First-principles data

## S2 Se1 Te3 Zn6 in Cm, neutral interstitial O (Oᵢ), relative to the pure elements, supercell of 36 atoms
MACE-MPA-0 (machine-learned potential) results
ΔEf: -0.69 eV

## Hf1 Se5 in Cmcm, neutral Hf vacancy defect (Vac_Hf), 36-atom cell, Hf-rich growth conditions
r2SCAN+D3(BJ) results
ΔEf: 6.68 eV

## Ag3 Cu1 Pd12 in P4/mmm, neutral Ag antisite on the Pd site (Ag_Pd) (site 5 of 5), relative to the pure elements, supercell of 32 atoms
PET-OMat-S (machine-learned potential) results
ΔEf: -0.04 eV

## Al5 Mo1 Nb1 Ti1 in P4/mmm, neutral Al antisite on the Mo site (Al_Mo), relative to the pure elements, supercell of 32 atoms
DFT-r2SCAN results
ΔEf: -0.82 eV

## Al1 Ti1 in I4₁/amd, neutral Al vacancy defect (Vac_Al), 36-atom cell, Ti-rich growth conditions
DFT-r2SCAN results
ΔEf: 2.15 eV

## Ag1 Pt1 Ru2 in Cm, neutral Ru antisite on the Pt site (Ru_Pt), relative to the pure elements, supercell of 36 atoms
DFT (LDA) results
remark: doubtful: it includes the strain energy of another functional's geometry
ΔEf: 0.68 eV

## PtBi2 in P-3m1, neutral O interstitial, 27-atom cell, Bi-rich
TM results
remark: doubtful: it includes the strain energy of another functional's geometry
ΔEf: -0.96 eV

## Cs2TeCl4Br2 in I4/mmm, neutral Cl vacancy, 36-atom cell, from the pure elements
MS-B86bl results
remark: doubtful: it includes the strain energy of another functional's geometry
ΔEf: 1.59 eV

## Bi1 I6 Na2 Tl1 in R3, neutral I vacancy defect (Vac_I) (site 2 of 2), relative to the pure elements, supercell of 30 atoms
PET-OMat-S (machine-learned potential) results
ΔEf: 1.82 eV

## Ag4 Ba1 Ca2 La1 in R3̄m, neutral Ca antisite on the La site (Ca_La), relative to the pure elements, supercell of 32 atoms
MACE-MPA-0 (machine-learned potential) results
ΔEf: 0.07 eV

## Ba2 In1 O1 Sr1 in P4/mmm, neutral Ba vacancy defect (Vac_Ba), relative to the pure elements, supercell of 40 atoms
PET-MAD-S 1.6 (machine-learned potential) results
ΔEf: 1.94 eV

## Ag1 Cu5 Ni1 in I4mm, neutral Cu vacancy defect (Vac_Cu) (site 4 of 5), relative to the pure elements, supercell of 35 atoms
r2SCAN+SOC results
remark: doubtful: it includes the strain energy of another functional's geometry
ΔEf: 0.93 eV

## Na3Ba3SbBi2 in P31m, neutral Bi interstitial, 27-atom cell, from the pure elements
DFT-r2SCAN results
ΔEf: 1.53 eV

## La3SeO3 in R-3, neutral O vacancy, 28-atom cell, from the pure elements
r2SCAN+D4 results
ΔEf: 6.67 eV

## Mg1 Sn1 Yb1 in P31m, neutral Yb antisite on the Mg site (Yb_Mg), relative to the pure elements, supercell of 27 atoms
DFT-HSE06 results
remark: doubtful: it includes the strain energy of another functional's geometry
ΔEf: 0.45 eV

## Ge5 S1 Y8 in I4̄, neutral Y vacancy defect (Vac_Y) (3-fold site), relative to the pure elements, supercell of 28 atoms
r2SCAN+rVV10 results
ΔEf: 1.88 eV

## cattierite (CoS₂), neutral Co antisite on the S site (Co_S), 24-atom cell, Co-rich growth conditions
DFT-PBEsol results
ΔEf: 1.14 eV

## Bi3 Se1 Te2 in P3̄m1, neutral Se vacancy defect (Vac_Se), relative to the pure elements, supercell of 36 atoms
DFT (LDA) results
remark: doubtful: it includes the strain energy of another functional's geometry
ΔEf: 2.19 eV

## WTi2IrO8 in Cmm2, neutral O vacancy (site 4 of 4), 24-atom cell, from the pure elements
DFT-PBEsol results
remark: doubtful: the cell isn't fully relaxed
ΔEf: 4.39 eV

## Al3 As2 Ga5 Sb6 in Pm, neutral Sb vacancy defect (Vac_Sb) (site 4 of 6), relative to the pure elements, supercell of 32 atoms
DFT (LDA) results
remark: doubtful: it includes the strain energy of another functional's geometry
ΔEf: 3.08 eV

## Ge1 Pd1 Pt2 in Fmmm, neutral Pd vacancy defect (Vac_Pd), relative to the pure elements, supercell of 32 atoms
DFT-HSE06 results
remark: doubtful: it includes the strain energy of another functional's geometry
ΔEf: 1.41 eV

## BaBe2ZnB2O6F2 in P-3, neutral Zn-on-Be antisite, 42-atom cell, from the pure elements
optPBE-vdW results
remark: doubtful: it includes the strain energy of another functional's geometry
ΔEf: 4.13 eV

## Ba3 Nb2 O9 Sc1 in P3̄m1, neutral Ba vacancy defect (Vac_Ba) (site 2 of 2), relative to the pure elements, supercell of 45 atoms
DFT-HSE06 results
remark: doubtful: it includes the strain energy of another functional's geometry
ΔEf: 2.33 eV

## Au1 Ca1 Si3 Sr1 in Fmmm, neutral Ca antisite on the Sr site (Ca_Sr), relative to the pure elements, supercell of 24 atoms
rev-vdW-DF2 results
remark: doubtful: it includes the strain energy of another functional's geometry
ΔEf: 0.04 eV